Crystal	Space group	Theory	Result
La2Ag4Zn3In intermetallic	No. 115	r2SCAN	states at the Fermi level 0.68 per eV per atom
Sr3CaRh8 intermetallic	No. 160	r2SCAN	nearest neighbours (Rh–Rh) 2.67 Å; nearest neighbours (Ca–Rh) 3.13 Å; nearest neighbours (Sr–Rh) 3.13 Å
calcium ruthenium carbide (Ca3RuC4)	No. 12	r2SCAN	states at the Fermi level 0.046 per eV per atom
lanthanum magnesium rhodium phosphide (La2MgRh4P3)	No. 115	r2SCAN	reflectance (450 nm) 47 %; reflectance (550 nm) 44 %; reflectance (633 nm) 44 %; reflectance (650 nm) 44 %